Computed values

compound & symmetry & functional & result \\
\hline
CsRbBe$_2$As$_2$ & Cm & r2SCAN+rVV10 shifted to the HSE06 gap & computed onset above band gap 0.46 eV; onset of direct absorption at 10 per μm 2.83 eV; direct absorption at 589 nm 0.00 per μm; efficiency of an ideal solar cell 0.5 μm thick by direct absorption 11.3 % \\
Rb$_3$ErNb$_2$O$_8$ & P$\bar{3}$m1 & r²SCAN & hole mass (in the ab plane) 4.0 m_e; hole mass (along c) 3.8 m_e \\
C$_{12}$H$_6$N$_2$S$_4$ & P2$_1$/c & HSE & computed least direct gap 2.44 eV; computed band gap with spin-orbit coupling 2.41 eV \\
NaEuHgSb & F$\bar{4}$3m & HSE & computed band gap 0.76 eV \\
ZnGa$_6$Al$_{12}$ & R$\bar{3}$ & r²SCAN & interband ε2 (3 eV) 8.6; interband ε2 (5 eV) 1.7 \\
Y3Au4Zn4 & Immm & r²SCAN & interband ε2 (3 eV) 5.9; interband ε2 (5 eV) 7.2 \\
Ac$_6$UO$_{12}$ & R$\bar{3}$ & HSE & computed band gap 3.60 eV \\
C$_{26}$H$_{20}$N$_6$ & P$\bar{1}$ & r2SCAN+rVV10 shifted to the HSE06 gap & refractive index at 589 nm (at 6° from a) 1.23; refractive index at 589 nm (at 56° from c) 1.80; refractive index at 589 nm (at 35° from c) 2.06 \\
La$_4$Y$_3$ScS$_8$ & R$\bar{3}$m & r²SCAN & colour CIELAB (L*) 74; colour CIELAB (a*) 12; colour CIELAB (b*) 30; colour CIELAB (C*) 32 \\
Nb$_4$MnRh$_5$ & P4/mmm & r²SCAN & shear modulus 80.1 GPa; Young's modulus 214 GPa; Poisson ratio 0.34; density 10.2 g/cm³; hydrostatic bulk modulus 217 GPa; universal anisotropy index 0.89 \\
LaRhGa2 & Cmcm & r²SCAN & elastic constant (C44) 38.0 GPa; elastic constant (C55) 65.0 GPa; elastic constant (C66) 0.2 GPa \\
Sc$_6$SiAs$_2$Te$_3$ & C2/m & r²SCAN & mean Bader charge (Sc) 1.61 e; mean Bader charge (Si) -2.02 e; mean Bader charge (As) -1.84 e; mean Bader charge (Te) -1.32 e \\
KSiF$_6$ & R$\bar{3}$m & r²SCAN & site moments (F) 0.16 μB \\
Ca$_3$Fe$_2$O$_7$ & Cmc2$_1$ & r2SCAN+U & nearest neighbours (Fe–O) 1.91 Å; nearest neighbours (Ca–O) 2.28 Å \\
CaLaPd$_4$Sn$_2$ & P$\bar{6}$m2 & r²SCAN & volume 21.4 Å³ per atom \\
Sc$_3$NbSn$_2$C$_2$ & P3m1 & r²SCAN & states at the Fermi level 0.59 per eV per atom \\